DFT results

Calculations on AgAl5MoW [No. 123] ((100) in-plane biaxial strain of +3.6%, no out-of-plane cell relaxation) with DFT (PBEsol) yield a DOS near EF (about ±0.2 eV) of 0.222 states/eV per atom.
Calculations on Hf2Nb2VN5 [I4/mmm] with DFT (PBEsol) yield a spin polarisation of the electronic states near the Fermi level of 14.12 % and a largest on-site spin moment of 0.944 μB.
With r2SCAN meta-GGA, we obtain for AsKMg [No. 129] a lowest optical-branch frequency at the BZ center (negative for an imaginary mode) of 102.5 cm⁻¹.
With TPSS, we obtain for a sheet of Ge2Bi2S5 an E_vac − E_CBM of 5.2 eV.
With DFT (PBEsol), we obtain for O4TiW [No. 14] a DOS near EF (about ±0.4 eV) of 0.547 states/eV per atom.
Calculations on F3In [No. 221] with GW (G0W0@PBE) yield a calculated band gap Eg of 7.6 eV. In the lab, F3In (R-3c) shows a band gap of 8.2 eV.
With DFT (PBE), we obtain for Lu2O2S [P-3m1] (remark: without LO-TO splitting) a highest Γ-point phonon frequency of 480 cm⁻¹.
With MACE-MPA-0 (machine-learned potential), we obtain for ordered In0.75Ga0.25N [No. 186] (+2% biaxial strain parallel to (10-10)) an E_strained − E_unstrained of 8.083 meV atom⁻¹ and an average in-plane normal stress (+ tensile, − compressive) of 4.276 GPa.